According to r2SCAN+SOC, Mo2RhC [P63/mmc] has a calculated band gap of 0.00 eV. According to DFT-HSE06, In2Ga3P3As2 [R3m] has a calculated band gap of 0.96 eV. At the MS1 level, SrPt3Ga2 [P6/mmm] shows a calculated band gap of 0.00 eV. According to WC, Ba2SrCdS4 [Cmmm, orthorhombic] has a calculated band gap of 1.11 eV.